When Cs2RbTl3I6 [C2/m] (-1.2% biaxial strain in the (001) plane) is calculated with hybrid DFT (HSE06), the calculated bandgap is 3.92 eV.
When TaW2S4Se2 [P3m1] (+2.25% biaxial strain in the (0001) plane) is calculated with HSE03, the calculated bandgap is 0.00 eV.